We ran DFT-PBEsol on substitutional Ti on the Ta site in Cu3SSe3Ta (R3m, #160) (1/4 substitution) and found that its calculated widest gap near the Fermi level is 1.544 eV and its calculated gap between filled and empty levels is 0.000 eV.